Computed values

triiron silicide [Pm-3n], H interstitial (H_i)
functional: r²SCAN
M_tot(host cell + one H atom) − M_tot(host cell): 0.04 μB
total moment difference M_tot(host) − M_tot(host + one H atom): -0.04 μB

LiCa4YMg2S8 [C2/m]
functional: DD-r2SCANH with spin-orbit coupling
calculated energy gap: 4.03 eV

ScMn6Sn7 [Cm]
functional: r²SCAN
average volume per atom: 20.1 Å³/atom

barium zincate [P3121]
functional: the study of doping limits (r2SCAN, against HSE06's band edges)
VBM-referenced Fermi energy at the hole-doping limit: 0.45 eV

Sc2SeSCl2 [P2/c]
functional: r²SCAN
r2SCAN-calculated ε_inf: 5.22

TlScSiSeS3 [P21]
functional: HSE06
calculated energy gap: 2.88 eV

TiIrGa5 [P4/mmm]
functional: r²SCAN
mass density: 8.64 g/cc
E_hull (compound itself excluded from the hull): 43 meV/atom
energy of cohesion: 4.12 eV per atom
DOS(EF): 0.39 per eV per atom

CsHfZrTi4GaSi9Te2 [Pmm2]
functional: r2SCAN+rVV10
compression modulus: 97 GPa

CuGeSiP3 [Cc]
functional: r²SCAN
shear modulus: 63 GPa
E: 155 GPa

AgZnMn4Se8 [F-43m]
functional: r²SCAN
maximum local magnetic moment: 3.86 μB
saturation magnetization: 0.57 T
magnitude of the spin polarization at the Fermi level: 100 %
E(lowest non-FM order) − E(FM): 64 meV per magnetic atom

NaCrP [P4/nmm]
functional: r2SCAN+rVV10
shear modulus: 27 GPa
E: 68 GPa

ZrZn2Al [P4/mmm], (110) surface plane
functional: PBEsol
work function Φ: 4.10 eV

OsIr2 [Immm]
functional: r2SCAN+rVV10
net spin moment: 0.00 Bohr magnetons per atom

Ni13Pd4PtIn6N4 [P4/mmm]
functional: r²SCAN
average volume per atom: 12.5 Å³/atom

yttrium zirconate [Fd-3m], (111) surface plane
functional: r²SCAN
surface energy σ: 0.97 J m⁻²

Al2Cr4O9 [P321], (01-13) surface plane
functional: r²SCAN
remark: may be polar
surface energy σ: 2.02 J m⁻²

Na6Mg2Al2HfSnO12 [C2]
functional: r²SCAN
compression modulus: 122 GPa

ThZrBi [C2/m], (001) surface plane
functional: r2SCAN+rVV10
work function Φ: 3.36 eV

Ti19Ge4N16 [R-3m]
functional: a learned potential, on slabs that it relaxed and DFT didn't
⟨γ⟩_Wulff (MLIP-relaxed slabs, not DFT-relaxed): 1.98 J m⁻²
surface area share of the dominant form in the equilibrium morphology (slabs relaxed by ML potential, not DFT): 41 %
equilibrium crystal shape (ECS) flatness (slabs relaxed by ML potential, not DFT): 1.9
Wulff shape elongation (MLIP-relaxed slabs, no DFT relaxation): 1
Wulff particle sphericity Ψ (surface slabs relaxed by a machine-learning force field, not DFT): 0.87

ZnPdF6 [R-3]
functional: r2SCAN+rVV10
shear modulus: 32 GPa
E: 79 GPa

HfRe2N6 [Pbcn]
functional: r2SCAN+rVV10
E_f: -0.35 eV per atom

iron oxyfluoride [Cmmm]
functional: r2SCAN+U
mass density: 4.56 g/cc
E_hull (compound itself excluded from the hull): 69 meV/atom
lab value: FeOF (rutile, P42/mnm): density 4.55 g/cm³ (single crystal, X-ray density, X-ray cell)

Li2MnTiO4 [Imma]
functional: r2SCAN+U
shear modulus: 61 GPa
E: 155 GPa

MgBeSi2N4 [Pc]
functional: r²SCAN
net spin moment: 0.00 Bohr magnetons per atom

BaThAlP3 [Cmcm]
functional: r²SCAN
E_f: -1.29 eV per atom

brown phase BaNd2CuO5, (101) surface plane
functional: r²SCAN
E_ads(H2O) on a metal or metalloid ion: -1.63 eV
E_ads(CO) on a metal or metalloid ion: -0.43 eV
cation-site adsorption energy of CO relative to that of H2O: 1.20 eV

CdHSF [P63mc]
functional: G0W0 from r2SCAN (with r2SCAN's spin-orbit coupling added)
calculated direct bandgap Eg,dir (G0W0 with SOC): 3.59 eV
calculated Eg,dir − Eg (G0W0+SOC): 0.00 eV

GeSi2P3 [P4/m]
functional: r²SCAN
mass density: 2.36 g/cc
E_hull (compound itself excluded from the hull): 10 meV/atom
energy of cohesion: 4.03 eV per atom

MnAuS2 [P63/mmc]
functional: r²SCAN
net spin moment: 1.00 Bohr magnetons per atom

Na3Li4Ag2As3 [Cc], interstitial H
functional: the study of a defect (r2SCAN+rVV10, against HSE06's band edges)
ΔHf of the defect at EF = E_VBM + Eg/2 in its most favorable growth limit: 1.68 eV

MgCdBe2S4 [I-4]
functional: r²SCAN
shear modulus: 36 GPa
E: 93 GPa

ZrZnGa2 [P42/mmc], (111) surface plane
functional: r²SCAN
surface energy σ: 1.48 J m⁻²